DFT results

Formula & Case & Method & Remark & Result \\
\hline
Ru(CO)$_{4}$* → Ru(CO)$_{3}$* + CO* on Ru(0001) with 3.9 CO/nm² preadsorbed & 1.02 nm² cell & rev-vdW-DF2 & this method missed its lab check on clean surfaces' barriers; a ligand is bound by another atom than usual; an adsorbed state may be short-lived; the barrier may be far too high, as the top wasn't joined to the reactant; no saddle, as the path falls straight to the products & peak energy of the proposed reaction pathway with respect to the adsorbed reactant 0.35 eV \\
elementary step SiH$_{2}$I$_{2}$* → SiH$_{2}$I* + I* on the EtCp-precovered (3.4 per nm²) Si-terminated CoSi$_{2}$(111) surface & 1.49 nm² cell & r2SCAN+rVV10//rev-vdW-DF2 & the same calculation in rev-vdW-DF2 missed its lab check on clean surfaces' barriers; the layer has a lower arrangement that the search missed; a lower path may have been missed; no saddle, and the path may rise further & peak energy of the proposed reaction pathway with respect to the adsorbed reactant 2.27 eV; maximum energy along the proposed reaction path, relative to the gas-phase reactant 1.76 eV \\
the reaction Ni(Me-amd)2* → Ni(Me-amd)* + Me-amd* on Al/Ni-terminated NiAl(110) precovered with 5.5 C2H5 per nm² & 1.64 nm² cell, Me-amd: N,N'-dimethylacetamidinate & rev-vdW-DF2 & this method missed its lab check on clean surfaces' barriers; the layer rearranges into a lower form than its reference; the barrier may be far too high, as the path may not begin at the reactant's lowest pose; counts from the reactant's rearranged layer; the top may be too high, as its layer is in a higher form than the reactant's; the search may have missed a lower arrangement of the layer; the barrier may be far too high, as the top wasn't joined to the reactant; getting through the layer probably has a higher barrier; no saddle, as the path falls straight to the products & peak energy of the proposed reaction pathway with respect to the adsorbed reactant 1.00 eV \\
reaction Ir(EtCp)(chd)* → Ir(EtCp)* + chd* on Ir(211) & chd: 1,3-cyclohexadiene & optB88-vdW//rev-vdW-DF2 & the same calculation in rev-vdW-DF2 missed its lab check; an adsorbate's ring lies on the surface, and has nearly left its metal; no saddle was found on the path & peak energy of the proposed reaction pathway with respect to the adsorbed reactant 0.73 eV \\
the reaction Al(CH3CH(CH2)CH3)(Cp)* → Al(Cp)* + CH3CH(CH2)CH3* on Al-terminated Al3Ti(110) & - & rev-vdW-DF2 & this method missed its lab check; no saddle, as the path falls straight to the products & peak energy of the proposed reaction pathway with respect to the adsorbed reactant 0.19 eV \\